Computed values

crystal; space group; theory; D_calc [g/cm^3]; average nearest-neighbor distance [Å]; lattice parameter a [Å]; unit cell dimension c [Å]; minimum distance from Cd to any other atom [Å]
cadmium zinc oxide (CdZnO2); R-3m; PBE; 7.415; 2.234; 3.200; 15.89; 2.361